Computed values

When a sheet of Tl2HfSe3 in P21/m (2 layers) is calculated with optB88-vdW, the E_vac − E_VBM is 4.1 eV. When a Nb(Ta) center in tetragonal Ti2TaSb in P4_2/mmc (site fraction 1/8) is calculated with r²SCAN+SOC, the DOS near E_F (about ±0.4 eV) is 1.207 states/eV per atom.